Simulation summary

At the r²SCAN level, BiTiRuO6 (P312) shows a nearest neighbours (Ru–O) of 1.95 Å, a nearest neighbours (Ti–O) of 1.96 Å and a nearest neighbours (Bi–O) of 2.36 Å.

According to r2SCAN+rVV10 and r2SCAN, ZrS2 (P63mc) has a largest longitudinal e of 0.03 C/m², a largest longitudinal d of 3.7 pC/N, a largest shear d of 9.9 pC/N, a size of hydrostatic d of 0.7 pC/N, a largest longitudinal g of 16.1 mV m/N and a largest thickness coupling k2 of 0.0 %.

According to r²SCAN, ZrPdGe (Pnma) has a vibrational free energy (50 K) of 30 meV/atom, a vibrational free energy (100 K) of 27 meV/atom, a vibrational free energy (200 K) of 9 meV/atom, a vibrational free energy (298 K) of -20 meV/atom, a vibrational free energy (600 K) of -152 meV/atom and a vibrational free energy (1000 K) of -387 meV/atom.

In the lab, Ge (diamond, Fd-3m) shows a static permittivity of 16 (300 K). At the r²SCAN level, type-II clathrate Ge shows a static dielectric constant of 12.